Computed values

## an interstitial O2 molecule in amorphous InGaZnO4 (cooled at 270 K/ps), at a site beside a void where it rests at charge 0 as a triplet O2 molecule, with O bonded to In at 2.57 Å, and O bonded to no metal, Fermi level at the conduction band minimum, against O2 gas
HSE06 results
remark: a learned potential made the glass; not checked against measurements, and a related check on crystals missed; without dispersion; one site in one model
defect formation energy, q = 0: 0.52 eV
defect formation energy, q = -1: -0.25 eV
defect formation energy, q = -2: -0.52 eV